Crystal & Symmetry & Case & Theory & Remark & Result & lab value \\
\hline
(010)-oriented α-tin monosulfide surface & Pnma & 6.0 Å thick & PBE & - & conduction band minimum below the vacuum level 4.26 eV & SnS (Pnma): electron affinity 3.65 eV (single crystal, 300 K, XPS and IPES) \\
calcite-type vanadium borate & - & - & PBE & - & DOS within ~0.4 eV of E$_{F}$ 0.421 states/eV per atom; spin polarization P close to the Fermi level 100 %; maximum spin magnetic moment on a single atom 1.891 μB & - \\
zinc blende ZnS & F$\bar{4}$3m & neutral missing Zn atom, Zn-rich environment, 32 atoms per supercell & PBE & doubtful: it includes the strain energy of another functional's geometry & formation energy 3.73 eV & - \\
(11$\bar{2}$0)-oriented trigonal Mg$_{2}$SSe surface & P3m1 & 10.3 Å thick & PBE & - & surface energy σ 0.47 J m-2 & - \\